First-principles data

Crystal  Symmetry  System  Functional  Result
(100)-oriented HgSO₄ surface  Pmn2₁, no. 31  thickness t = 6.6 Å  DFT-LDA  E_vac − E_VBM 7.72 eV
InTe  Fm-3m  (001) surface, 9.4 Å film  rVV10  density of states within about 0.2 eV of the Fermi energy 0.457 states/eV per atom
Sr₂FeH₆  Fm3̄m, no. 225  neutral V_{Fe} defect, 36-atom supercell  DFT (PBE)  total spin moment per cell 2.001 μ_B; maximum atom-resolved spin moment 0.736 μ_B
Li₂CdPb  Fm3̄m, no. 225  Au_{Cd} defect, 1 of 8 replaced  PET-OMat-S (machine-learned potential)  energy of substitution -0.54 eV